SrY₂Ag₂Al₇ (space group C2/m), neutral antisite Y on the Ag sublattice (Y_Ag), relative to the pure elements, supercell of 36 atoms | SevenNet-l3i5 (machine-learned potential) | formation energy: 0.8 eV
RbTlC₂O₆ (space group R3̄), neutral missing C atom (v_C), relative to the pure elements, supercell of 30 atoms | r²SCAN+D4 | formation energy: 6.2 eV
rhombohedral perovskite LaGaO₃, neutral antisite La on the Ga sublattice (La_Ga), relative to the pure elements, supercell of 30 atoms | DFT (r2SCAN) | formation energy: 0.1 eV
RuIr₇ (space group Fm3̄m), neutral missing Ir atom (v_Ir) (next to 12 Ir), Ir-rich limit, 32-atom supercell | DFT (PBEsol) | formation energy: 2.0 eV
Ti₂WIn (space group P4/mmm), neutral missing Ti atom (v_Ti), relative to the pure elements, supercell of 32 atoms | r²SCAN+SOC | formation energy: 3.2 eV
TaW₄Ir₅ (space group P4/mmm), neutral missing W atom (v_W) (site 2 of 2), relative to the pure elements, supercell of 40 atoms | MS0 (remark: doubtful: it includes the strain energy of another functional's geometry) | formation energy: 3.6 eV
PbFe₂P₄O₁₄ (space group P1̄), neutral antisite Pb on the Fe sublattice (Pb_Fe) (site 2 of 2), relative to the pure elements, supercell of 42 atoms | DFT-LDA (remark: not the ground state; doubtful: it includes the strain energy of another functional's geometry) | formation energy: 1.6 eV
GaAlO3 (space group Cm), neutral O vacancy (site 1 of 9), 30-atom cell, from the pure elements | DFT-LDA (remark: doubtful: it includes the strain energy of another functional's geometry) | formation energy: 5.0 eV
Ta₃Pd (space group Pm3̄n), neutral missing Ta atom (v_Ta), Pd-rich limit, 32-atom supercell | OFR2 (remark: doubtful: it includes the strain energy of another functional's geometry) | formation energy: 2.3 eV
GeSi₇ (space group C2/m), neutral missing Si atom (v_Si) (site 4 of 7), Ge-rich limit, 48-atom supercell | DFT (PBEsol) | formation energy: 3.3 eV
TiRu6Si5 (space group C2/m), neutral Si vacancy (site 3 of 3), 36-atom cell, from the pure elements | DFT (r2SCAN) (remark: doubtful) | formation energy: 0.8 eV
LaNiBi (space group F-43m), neutral Ni interstitial, 24-atom cell, from the pure elements | hybrid DFT (HSE06) (remark: doubtful: it includes the strain energy of another functional's geometry) | formation energy: 1.4 eV